We ran HSE06 on a Nb dopant on a Hf site complexed with a Sn dopant on a Hf site (Nb_Hf–Sn_Hf) in baddeleyite-type HfO2 (energetically preferred configuration in each charge state) (remark: the supercell may bias an open shell's anisotropy; not checked against measurements) and found that its change in defect formation energy at -1.5% volumetric strain under hydrostatic deformation, charge state 0 is -23 meV, its change in defect formation energy at +1.5% volumetric strain under hydrostatic deformation, charge state 0 is 27 meV, its change in defect formation energy at -2% biaxial strain in the (001) plane for charge state 0 is -169 meV, its change in defect formation energy at +2% biaxial strain in the (001) plane for charge state 0 is 114 meV, its formation energy change ΔE_form of the defect in charge state 0 (uniaxial stress ∥ [100], -1% strain) is -12 meV and its formation energy change ΔE_form of the defect in charge state 0 (uniaxial stress ∥ [100], +1% strain) is 13 meV. We ran HSE06 on an Al dopant on a Si site complexed with a Cl dopant on a C site (Al_Si–Cl_C) in 4H-SiC (energetically preferred configuration in each charge state) (remark: not checked against measurements) and found that its formation enthalpy change ΔH_f of the defect (q = +2, E_F = E_VBM) at -1.5% hydrostatic volumetric strain is 272 meV, its formation enthalpy change ΔH_f of the defect (q = +2, E_F = E_VBM) at +1.5% hydrostatic volumetric strain is -269 meV, its change in defect formation energy at -2% biaxial strain in the (001) plane for charge state +2, with the Fermi level at the VBM is 938 meV, its change in defect formation energy at +2% biaxial strain in the (001) plane for charge state +2, with the Fermi level at the VBM is -588 meV, its change in defect formation energy at -1% strain under uniaxial stress along [100] for charge state +2, most favorable orientation, Fermi level at the VBM is 286 meV and its change in defect formation energy at +1% strain under uniaxial stress along [100] for charge state +2, most favorable orientation, Fermi level at the VBM is -84 meV. We ran HSE06 on a P dopant on a Te site complexed with a Zn vacancy defect (P_Te–Vac_Zn) in zinc-blende ZnTe (energetically preferred configuration in each charge state) (remark: the pair may not be bound; not checked against measurements) and found that its formation enthalpy change ΔH_f of the defect (q = -3, E_F = E_VBM) at -1.5% hydrostatic volumetric strain is -146 meV, its formation enthalpy change ΔH_f of the defect (q = -3, E_F = E_VBM) at +1.5% hydrostatic volumetric strain is 124 meV, its strain-induced change in formation energy of the defect in charge state -3 with the Fermi level at the valence band maximum, most favourable orientation, (001) biaxial strain of -2% is -376 meV, its strain-induced change in formation energy of the defect in charge state -3 with the Fermi level at the valence band maximum, most favourable orientation, (001) biaxial strain of +2% is -158 meV, its change in defect formation energy at -1% strain under uniaxial stress along [110] for charge state -3, most favorable orientation, Fermi level at the VBM is -192 meV and its change in defect formation energy at +1% strain under uniaxial stress along [110] for charge state -3, most favorable orientation, Fermi level at the VBM is -41 meV. When a Li dopant on a Zn site complexed with a Sn dopant on a Zn site (Li_Zn–Sn_Zn) in wurtzite ZnO (P63mc, no. 186) (energetically preferred configuration in each charge state) is calculated with HSE06 (remark: not checked against measurements), the formation enthalpy change ΔH_f of the defect (q = +1, E_F = E_VBM) at -1.5% hydrostatic volumetric strain is 97 meV, the formation enthalpy change ΔH_f of the defect (q = +1, E_F = E_VBM) at +1.5% hydrostatic volumetric strain is -106 meV, the change in defect formation energy at -2% biaxial strain in the (001) plane for charge state +1, with the Fermi level at the VBM is 297 meV, the change in defect formation energy at +2% biaxial strain in the (001) plane for charge state +1, with the Fermi level at the VBM is -318 meV, the change in defect formation energy at -1% strain under uniaxial stress along [100] for charge state +1, most favorable orientation, Fermi level at the VBM is 58 meV and the change in defect formation energy at +1% strain under uniaxial stress along [100] for charge state +1, most favorable orientation, Fermi level at the VBM is -29 meV.